DFT results

LDA on r²SCAN+rVV10 geometries predicts that a shorted capacitor of polar (Pca21) Hf0.5Zr0.5O2 (001) between O-ended RuO2(100) electrodes (8 cation planes thick, ordered alloy, rutile RuO2 strained to fit the film, abrupt single-domain model, polarization counted from cubic fluorite, with 1/2 O removed for each outermost cation at its top interface, polarized toward the top interface, polarity named as it started) (remark: not checked against measurements; the film didn't stay uniform, so its phase and any polarization are only the starting ones; the relaxation didn't fully converge; an electrode reconstructed; an energy is sensitive to spin; the reference film became distorted at an interface; includes any change in the interface's reconstruction) has an energy change from the stoichiometric interface (relative to O2 at 0 K, uncorrected) of 3.65 eV per O removed.